According to transition-state theory on r²SCAN+rVV10, the reaction Hf(NMe2)4 → C8H23HfN4* + H* (by C-H scission; Hf(NMe2)4 = tetrakis(dimethylamido)hafnium) at a full inhibitor layer of butanethiol (bound by BuSH → C4H9S* + H*; 3.6 per nm²) on adsorbate-free (111) surface of CoSi₂ whose outermost trilayer is Si-Co-Si (1.10 nm² cell, gas at 10 Pa) (remark: not checked against measurements; a product has no bond to the surface, and might desorb; from a constrained structure, not a true saddle; with estimated vibrations) has a log10 of the reverse rate constant in s⁻¹ (250 °C) of 7.4.